DFT results

Within r2SCAN+rVV10, the reaction Ge-S + HBr → Ge-Br + H-S of one molecule with one Ge-S bond in glassy GeS$_{2}$ (initial state with the molecule next to one representative site: d(Ge–S) = 2.22 Å, ∠Ge–S–Ge = 106°, attacked Ge neighbors 4 S, leaving S neighbors 2 Ge) (remark: a learned potential made the glass) is found to have a distance of the departing sulfur atom from the attacked germanium atom of 2.21 angstrom, a d(Ge–Br) between the attacked atom and the Br from the molecule of 3.80 angstrom, a Br–H distance (Br from the molecule, H the transferred atom) of 1.49 angstrom and a distance between the leaving S and the transferred H of 3.30 angstrom.